DFT results

GGA-PBE run on lead zirconate titanate 50/50 (Amm2) (remark: doubtful) finished: electron effective mass = 0.52 m0
r²SCAN run on GeS₈Sn₃, isolated sheet finished: electron effective mass = 0.39 m0
GGA-PBEsol run on ScGaInAlO6 (Cm), +1.6% uniaxial strain along [010], other dimensions held finished: electron effective mass = 0.33 m0
GGA-PBEsol run on Cd2ZnS3 (I-4m2), +3% uniaxial strain along [100] finished: electron effective mass = 0.13 m0